DFT results

[LC-ωPBE-D3(BJ)/SMD//B3LYP-D4] splitting of SiH2(OH)-GeH3 (model cluster for SiGe) at its Si–Ge bond by the OH⁻ anion together with the N(CH3)4⁺ cation in aqueous medium, associative mechanism, 3 additional explicit waters, preformed etchant complex at 1 mol/L (remark: this method missed its lab check; the change with temperature is unreliable; ωB97M-V's barriers for Ge and SiGe are far above those from measured etch rates): log10 of the Eyring rate per bond in s⁻¹ (80 °C, 1 mol/L of preassociated etchant) = 5.5